We ran r2SCAN meta-GGA on SrVO₂(PO₄) (P2₁/c) and found that its strongest Raman line is 845 cm-1, its strongest Raman line percent of area is 18, its strongest Raman line efficiency is 260 ×10⁻⁹ per cm per sr, its total Raman efficiency is 1400 ×10⁻⁹ per cm per sr and its mean electronic permittivity is 3.46.
When BiScO4 (Cmmm) is calculated with r2SCAN meta-GGA, the strongest Raman line is 690 cm-1, the strongest Raman line percent of area is 81, the strongest Raman line efficiency is 4900 ×10⁻⁹ per cm per sr, the total Raman efficiency is 6000 ×10⁻⁹ per cm per sr and the mean electronic permittivity is 5.39.